Relaxed structures from a DFT study of a free-standing 0.7 nm thick (001) film of Pt2Si (I4/mmm); 5 atomic layers, both faces Si-terminated

They can include metastable forms, forms that only their symmetry keeps from distorting, and reference structures, such as a clean host or a free molecule. Many lattices were held, and may come from another functional.

A film (4 Pt and 3 Si atoms), relaxed in PBEsol:
7
Lattice="3.9467 0 0 0 3.9467 0 0 0 21" pbc="T T F"
Si 0 0 7.566
Pt 1.973 0 8.982
Pt 0 1.973 8.982
Si 1.973 1.973 10.5
Pt 1.973 0 12.018
Pt 0 1.973 12.018
Si 0 0 13.434

A film (4 Pt and 3 Si atoms), relaxed in r2SCAN:
7
Lattice="3.9467 0 0 0 3.9467 0 0 0 21" pbc="T T F"
Si 0 0 7.56
Pt 1.973 0 8.966
Pt 0 1.973 8.966
Si 1.973 1.973 10.5
Pt 1.973 0 12.034
Pt 0 1.973 12.034
Si 0 0 13.44
